First-principles data

formula, functional, height h of Rh above the top atoms of the bare surface [angstrom], distance of Rh from the ideal lattice position [angstrom], shortest d(Rh–Al) [angstrom], shortest d(Rh–Cu) [angstrom], QTAIM charge of Rh [e], maximum host-atom displacement [angstrom]
substitutional Rh at the Cu site 3.5 Å below the Al-terminated θ-CuAl₂(001) surface, rev-vdW-DF2, -3.41, 0.06, 2.54, 2.54, -3.29, 0.20